First-principles data

DD-PBE0 on HSE06 geometries predicts that the Si(i)–Sb(Si) pair in Si (charge 0, spin 1/2, about Cs symmetry, nucleus: Si with 4 Si at 2.30 to 2.36 Å, 3.69 Å from the atom with the most spin, mean of 2 alike) has an atomic spin population (Voronoi partitioning) of 0.020 electrons.

r2SCAN on HSE06 geometries predicts that interstitial F in alpha-quartz SiO2 (P3221) (charge 0, spin 1/2, about C1 symmetry, nucleus: Si with 4 O at 1.61 to 1.62 Å, 6.52 Å from the atom with the most spin) has an atomic spin population (Voronoi partitioning) of 0.001 electrons.

DFT-HSE06 gives the H(i)–V(Si) pair in zincblende SiC (3C polytype, charge -1, spin 1, about C3v symmetry, nucleus: Si with 4 C at 1.83 to 1.91 Å, 1.83 Å from the atom with the most spin, mean of 3 alike) an atomic spin population (Voronoi partitioning) of 0.001 electrons, a l = 0 projected spin population in the atom's PAW sphere of -0.003 electrons, an atomic p spin population ρp (PAW sphere) of -0.006 electrons and an integrated d spin density inside the atomic PAW sphere of 0.007 electrons.